Computed values

Mn2GaCrO6 in P1; r²SCAN+U; mean Bader atomic volume of manganese 7.9 Å^3; mean Bader atomic volume of gallium 7.2 Å^3; mean Bader atomic volume of chromium 7.7 Å^3; mean Bader atomic volume of oxygen 11.5 Å^3
K2ThSeS2 in C2/m; r²SCAN+rVV10; mean Bader atomic volume of potassium 21.6 Å^3; mean Bader atomic volume of thorium 21.7 Å^3; mean Bader atomic volume of selenium 40.5 Å^3; mean Bader atomic volume of sulfur 36.9 Å^3
KCO₂N₅ in P2₁/c; r2SCAN; mean Bader atomic volume of potassium 20.9 Å^3; mean Bader atomic volume of carbon 6.4 Å^3; mean Bader atomic volume of oxygen 16.7 Å^3; mean Bader atomic volume of nitrogen 12.9 Å^3
BaSr2In2 in P4/mbm; r2SCAN; mean Bader atomic volume of barium 42.3 Å^3; mean Bader atomic volume of strontium 25.0 Å^3; mean Bader atomic volume of indium 54.0 Å^3
Sr₄CdF₁₀ in I4/m; r2SCAN; mean Bader atomic volume of strontium 16.2 Å^3; mean Bader atomic volume of cadmium 14.4 Å^3; mean Bader atomic volume of fluorine 15.1 Å^3
Ag2S2O7 in P-1; r2SCAN; mean Bader atomic volume of silver 19.1 Å^3; mean Bader atomic volume of sulfur 3.8 Å^3; mean Bader atomic volume of oxygen 14.4 Å^3
MgIn₅S₈ in F4̄3m; r2SCAN; mean Bader atomic volume of magnesium 6.8 Å^3; mean Bader atomic volume of indium 16.7 Å^3; mean Bader atomic volume of sulfur 29.3 Å^3
LiCaRhF₆ in P3̄1c; r2SCAN; mean Bader atomic volume of lithium 2.9 Å^3; mean Bader atomic volume of calcium 12.0 Å^3; mean Bader atomic volume of rhodium 11.9 Å^3; mean Bader atomic volume of fluorine 14.4 Å^3
SrAgCrTe3 in P21/m; r²SCAN+rVV10; mean Bader atomic volume of silver 20.0 Å^3; mean Bader atomic volume of strontium 20.0 Å^3; mean Bader atomic volume of chromium 12.9 Å^3; mean Bader atomic volume of tellurium 36.8 Å^3
Ba₆Sb₂AsN in P2₁/c; r²SCAN+rVV10; mean Bader atomic volume of barium 31.8 Å^3; mean Bader atomic volume of antimony 63.0 Å^3; mean Bader atomic volume of arsenic 43.8 Å^3; mean Bader atomic volume of nitrogen 21.8 Å^3
WPdPt in Imm2; r2SCAN; mean Bader atomic volume of tungsten 13.6 Å^3; mean Bader atomic volume of palladium 14.5 Å^3; mean Bader atomic volume of platinum 16.9 Å^3
PdTeI in P4₂/mmc; r²SCAN+rVV10; mean Bader atomic volume of palladium 17.9 Å^3; mean Bader atomic volume of tellurium 29.7 Å^3; mean Bader atomic volume of iodine 40.3 Å^3
Cd3(C4O4)2(OH)2 in C2/m; r²SCAN+rVV10; mean Bader atomic volume of cadmium 15.0 Å^3; mean Bader atomic volume of hydrogen 2.9 Å^3; mean Bader atomic volume of carbon 7.3 Å^3; mean Bader atomic volume of oxygen 15.5 Å^3
CaAg₆Sn₆ in Immm; r2SCAN; mean Bader atomic volume of calcium 15.5 Å^3; mean Bader atomic volume of silver 19.7 Å^3; mean Bader atomic volume of tin 25.9 Å^3
La2Zn6Si3 in P-62m; r2SCAN; mean Bader atomic volume of lanthanum 22.0 Å^3; mean Bader atomic volume of zinc 16.0 Å^3; mean Bader atomic volume of silicon 21.3 Å^3
CaMgIn6 in P-6m2; r2SCAN; mean Bader atomic volume of calcium 14.6 Å^3; mean Bader atomic volume of magnesium 9.1 Å^3; mean Bader atomic volume of indium 29.7 Å^3